DFT results

At the rev-vdW-DF2 level, the reaction AlH2(N(CH3)3)* → AlH(N(CH3)3)* + H* on Al-terminated D023-ZrAl3(110) (remark: this method puts whole depositions too far uphill) shows a ΔE of reaction with adsorbates at infinite separation of 0.16 eV. According to HSE06 on r2SCAN geometries, CdTe (F-43m) with Li replacing 3.12% of the Cd atoms (4.5×10²⁰ cm⁻³) (non-SOC calculation, ordered array of charge-neutral dopants, undoped r2SCAN+rVV10 cell parameters) (remark: this method missed its lab check) has a shift of the absorption edge to higher energy of 0.308 eV, an optical effective mass of holes m*_opt of 0.606 m0 and an unscreened plasma frequency of 1.01 eV.